Calculated properties

Task: estimate the r²SCAN result for the vacancy–La complex (VAl–LaAl) in alpha-aluminum(III) oxide (defect charge of -3).
Answer: net atomic charge from Bader analysis for one Al atom 1.0 Å from the center of the defect 2.51 e, net atomic charge from Bader analysis for one O atom 1.1 Å from the center of the defect -1.61 e, net atomic charge from Bader analysis for one O atom 1.8 Å from the center of the defect -1.67 e, net atomic charge from Bader analysis for one O atom 2.1 Å from the center of the defect -1.67 e, net atomic charge from Bader analysis for one O atom 2.2 Å from the center of the defect -1.67 e and net atomic charge from Bader analysis for one O atom 2.5 Å from the center of the defect -1.67 e

Q: What does r²SCAN give for an O atom (bonded to 1 In and 2 Ga at 1.83 to 2.27 Å) in a-In–Ga–Zn–O with cation ratio In:Ga:Zn = 3:2:1 (no defects, quench #4) (remark: such values missed their lab check; a learned potential made the glass)?
A: The electric quadrupole coupling constant C_Q of the O-17 nucleus is -5.61 MHz and the η (EFG) is 0.69.

Task: estimate the r2SCAN+rVV10 result for the reaction Si3H8(g) + H* → SiH3* + Si2H6(g) (exchange with a surface group; the two bonds swap partners) at a surface Sn atom next to Ge on H/Ge(001)-(2×1) (2.56 nm² surface cell).
Answer: TS distance between the Si and Sn atoms that become bonded 3.37 Å, TS distance between the Si and H atoms that become bonded 1.73 Å, transition-state interatomic distance of the Si–Si bond broken in the reaction 2.82 Å, TS bond length of the Sn–H bond that is cleaved 2.58 Å and lower bound on the imaginary mode frequency at the first-order saddle point 438 cm-1

Q: What does r2SCAN-D4//ωB97X-D3(BJ) give for the gas-phase dissociative electron attachment e⁻ + FeCpMe(CO)2 → FeCpMe(CO)⁻ + CO (remark: not checked against measurements; the double hybrid and the other functionals disagree)?
A: The thermochemical threshold at 0 K is 0.58 eV.

Q: What does RPBE ΔSCF on r2SCAN+rVV10 geometries give for a surface W atom (bonded to H and 10 W; level with the adsorbate-free surface's top heavy atom; one of 2 alike) beside the adsorbed product of the step C5H5* → C5H4* + H* (earlier: Cp is adsorbed alone) on bare (110)-oriented tungsten surface (surface coverage 0.88 nm⁻²) (remark: its lab check passed, but had no case like this; the product may have lower forms)?
A: The W 4f7/2 binding energy (referenced to the Fermi level, calibrated to one measured line) is 31.20 eV and the W 4f7/2 binding energy shift relative to the substrate peak is -0.19 eV.

Task: estimate the DLPNO-CCSD(T)/CBS//B3LYP-D4 plus ωB97M-V/SMD solvation result for aqueous Si-O scission with HF as the etching species (Si(OH)₂F-OSiH₃ cluster for SiO₂) (microsolvated by 4 extra waters, 1 mol/L etchant, associative route) (remark: this method missed its lab check; the change with temperature is unreliable).
Answer: log10 k (Eyring, per bond, k in s⁻¹, 80 °C, 1 M etchant) 4.0

Q: What does r2SCAN molecular dynamics give for one impact of a neutral 25 eV Ar atom on amorphous InGaZnO₄ (bare surface) (θ = 0° from the surface normal, impact parameter b = 0.86 Å (O, depth 2.0 Å) and 1.02 Å (Zn, depth 2.0 Å), T_slab = 0 K, depth = 0 at the topmost host atom, negative above) (remark: one trajectory, not a mean; a learned potential made the glass)?
A: The potential energy change at 70.7 fs is 11.28 eV, the potential energy change at 88.7 fs is 11.35 eV, the potential energy change at 106.7 fs is 13.14 eV, the potential energy change at 124.7 fs is 13.71 eV, the potential energy change at 142.5 fs is 12.82 eV and the potential energy change at 184.5 fs is 13.19 eV.

Q: What does TASK give for an O vacancy near the interface between amorphous HfO₂ and monolayer WS₂, HfO₂ on top (4.3 Å deep in the a-HfO₂ layer measured from interface 2, bonded to 4 Hf) (remark: one site in one model; one charge is only metastable; includes a wider rearrangement of the stack; not converged with the cell's size; a lower structure may be missing; the same calculation in HSE06 missed its lab check)?
A: The energy separation from the monolayer WS₂ VBM up to the (+2/+1) transition level is 3.44 eV and the energy separation from the monolayer WS₂ VBM up to the (+2/0) transition level is 3.05 eV.